Calculated properties

## Ba2 Mg1 O6 Se1 [Fm-3m, no. 225], +1.2% biaxial strain in the (001) plane
DFT-HSE06 results
computed electronic band gap: 2.5 eV

## Nb1 Pt14 V1 [P-1, no. 2]
DFT-PBEsol results
computed electronic band gap: 0.0 eV

## Ag3 Ni4 W1 [I4/mmm, no. 139], on the lattice of WPt4Ag3
HSEsol results
computed electronic band gap: 0.0 eV

## Ag3 Bi1 Se4 [C2/m, no. 12]
OFR2 results
computed electronic band gap: 0.0 eV

## Sc2Al6AsP3 [Amm2]
DFT-r2SCAN results
computed electronic band gap: 0.0 eV

## Ni1 Se6 V2 [C2/m, no. 12], on the lattice of NiNb2Se6
rVV10 results
computed electronic band gap: 0.0 eV

## ordered CuSbSe0.75S0.25Te [Pm, no. 6], -1% biaxial strain in the (001) plane
HSE06+D3(BJ) results
computed electronic band gap: 0.9 eV

## Ag2 Ba1 C2 O6 [P-3, no. 147]
MGGAC results
computed electronic band gap: 3.0 eV